Within one-shot HSE06 on r2SCAN+rVV10 orbitals and geometries, an antipolar Pbca Hf₀.₅Zr₀.₅O₂ (010) slab in vacuum (2 cation layers) (indexed on a 10.0 × 5.2 × 5.1 Å cell, Hf and Zr in alternate planes, bare) (remark: not checked against measurements; the film left that phase as it relaxed, and what it became depends on the search) is found to have a surface excess energy per unit area relative to the parent crystal, averaged over both sides of 1.206 J m⁻² and an energy measured from that of the bulk P21/c monoclinic structure of 1010.1 meV per cation.
Within r2SCAN on r2SCAN+rVV10 geometries, a polar o-phase (Pca21) HfO₂ (111) film with 8 layers of metal ions and vacuum on both sides (polar axis c, with 4 × (O replaced by 2 F) on each face per 45 Å² cell) (remark: not checked against measurements; includes the effect of the field from its faces' net charge) is found to have an area-normalized excess energy ΔE/2A (average of both faces, relative to the crystal and free HF and H₂O at 0 K) of -0.929 J m⁻², an E_form referenced to monoclinic P21/c bulk and free molecular HF and H₂O at 0 K of -101.2 meV per cation and a reaction energy relative to the bare film per O replaced by 2 F, consuming HF and releasing H₂O (negative if favorable) of -1.780 eV.
a polar o-phase (Pca21) ZrO₂ (101) film with 8 layers of metal ions and vacuum on both sides (polar axis c, at +1.5% biaxial strain, bare) was studied in HSE06 on r2SCAN+rVV10 geometries (remark: not checked against measurements; includes the effect of the field from its faces' net charge; it may have no barrier to the lower form; only metastable), where its surface excess energy per unit area, averaged over both sides and referenced to the equally strained crystal equals 1.706 J m⁻² and its energy relative to the unstrained bulk monoclinic (P21/c) phase equals 590.1 meV per cation.
Within PBEsol on r2SCAN+rVV10 geometries, the 5-cation-layer free-standing (0001) slab of hexagonal wurtzite AlN (P63mc) (bare, faces named by its polarization as cut) (remark: not checked against measurements; the film left that phase as it relaxed, and what it became depends on the search) is found to have a surface excess energy per unit area relative to the parent crystal, averaged over both sides of 2.662 J m⁻², an energy relative to bulk wurtzite (P63mc) of 553.8 meV per cation and a vacuum level on the side the polarization points toward minus that on the opposite side of -0.04 eV.
the 6-cation-layer free-standing (0001) slab of hexagonal wurtzite ZnO (P63mc) (bare, faces named by its polarization as cut) was studied in r2SCAN+rVV10 (remark: not checked against measurements; the film left that phase as it relaxed, and what it became depends on the search), where its surface excess energy per unit area relative to the parent crystal, averaged over both sides equals 1.850 J m⁻², its energy relative to bulk wurtzite (P63mc) equals 347.9 meV per cation and its vacuum level on the side the polarization points toward minus that on the opposite side equals 0.00 eV.